DFT results

Crystal & Symmetry & System & Method & Near-Fermi-level density of states (DOS, window half-width ≈ 0.2 eV) [states/eV per atom] \\
\hline
Sc3Cu3SiGe2 & P-62m & (10-10) surface, 16.7 Å film & DFT (PBEsol) & 0.307 \\